Calculated properties

Compound & Functional & Remark & Allen-Feldman thermal conductivity (100 K) [W/(m K)] & Allen-Feldman thermal conductivity (150 K) [W/(m K)] & Allen-Feldman thermal conductivity (200 K) [W/(m K)] & Allen-Feldman thermal conductivity (250 K) [W/(m K)] & Allen-Feldman thermal conductivity (400 K) [W/(m K)] & Allen-Feldman thermal conductivity (500 K) [W/(m K)] \\
\hline
(SiO$_{2}$)$_{0.64}$(ZnO)$_{0.24}$(TiO$_{2}$)$_{0.12}$ glass & r2SCAN+rVV10 & a learned potential made the glass; this method failed its lab check; its conductivities tend to be low & 0.415 & 0.554 & 0.647 & 0.715 & 0.836 & 0.880 \\